compound & space group & case & functional & remark & surface energy [J/m²] \\
\hline
trigonal tantalum tungsten molybdenum phosphide (TaWMo$_2$P$_4$) & P3m1, trigonal & (11$\bar{2}$0) surface, thickness t = 6.4 Å & optB88-vdW & doubtful: it includes the strain energy of another functional's geometry & 2.52 \\